Computed values

Within r2SCAN, tetragonal LiCuAl<sub>2</sub>S<sub>4</sub> (space group I-4) is found to have a mean electron mass of 0.42 m_e.

Cu2AlGaO4 (space group P-3m1) (1 + 1 superlattice) was studied in r2SCAN, where its mean electron mass equals 0.57 m_e.

When KTaO3 (Pm-3m) is measured, the electron mass is 0.69 m_e (perovskite). perovskite potassium tantalum oxide was studied in SCAN, where its mean electron mass equals 0.41 m_e.

monoclinic Na<sub>4</sub>SiGeO<sub>6</sub> (space group Cm) (superlattice with 1/1 periodicity) was studied in HSE06, where its mean electron mass equals 0.46 m_e.

triclinic La<sub>2</sub>AgAuO<sub>4</sub> (space group P-1) (superlattice with 1/1 periodicity) was studied in r2SCAN, where its mean electron mass equals 0.62 m_e.

orthorhombic lead zirconium oxide (PbZrO<sub>3</sub>) (space group Amm2) was studied in r2SCAN, where its mean electron mass equals 0.36 m_e.

Within mBJ, Li2TaNbFe2Sn2 (space group Pmn21) (2 + 2 superlattice) (remark: doubtful) is found to have a mean electron mass of 0.48 m_e.

trigonal NaAlTe<sub>2</sub> (space group P-3m1) was studied in PBEsol, where its mean electron mass equals 0.32 m_e.

Sr6SeTeS4 (space group C2) was studied in PBEsol (remark: doubtful), where its mean electron mass equals 0.39 m_e.

Within TASK, tetragonal CuAgP<sub>2</sub>N<sub>4</sub> (space group I-4) (superlattice with 1/1 periodicity) is found to have a mean electron mass of 0.46 m_e.

monoclinic Cd<sub>3</sub>Zn<sub>3</sub>Se<sub>2</sub>Te<sub>4</sub> (space group Pm) was studied in r2SCAN, where its mean electron mass equals 0.11 m_e.

monoclinic BaMgO<sub>4</sub> (space group C2) was studied in PBEsol, where its mean electron mass equals 1.45 m_e.